PBEsol on rescaled r2SCAN geometries run on Os-Al compound Os2Al3 in I4/mmm, freestanding 0.44 nm thick membrane with (110) surface orientation, made, 2-monolayer film, J ∥ [1-1-1], 300 K (remark: not checked against measurements) finished: ballistic electrical conductance per unit width with a rigid -0.2 eV shift of the Fermi level = 3.05 G₀/nm, ballistic electrical conductance per unit width with a rigid -0.1 eV shift of the Fermi level = 2.98 G₀/nm, ballistic electrical conductance per unit width with a rigid +0.1 eV shift of the Fermi level = 1.97 G₀/nm, ballistic electrical conductance per unit width with a rigid +0.2 eV shift of the Fermi level = 1.63 G₀/nm
HSE06 run on monoclinic hafnium(IV) oxide, complex of a carbon substitutional on oxygen and a niobium substitutional on hafnium, charge -2, spin 1/2, on the O site with 4 Hf at a mean 2.20 Å, about C1 symmetry, nucleus: O with 2 Hf at 2.03 to 2.09 Å and 1 Nb at 2.10 Å, 2.1 Å from the atom with the most spin (remark: the sign means little, as η is near 1) finished: eQV_zz/h at the ¹⁷O nucleus = -1.51 MHz, asymmetry parameter η = 0.92